First-principles data

Within r²SCAN, ZrAgAu (P21/m) is found to have a mean Zr spin magnetic moment including the spin polarization it induces of 0.46 Bohr magnetons.
Within r2SCAN+U, LaMoO4 (P4/nbm) is found to have a mean Mo spin magnetic moment including the spin polarization it induces of 1 Bohr magnetons.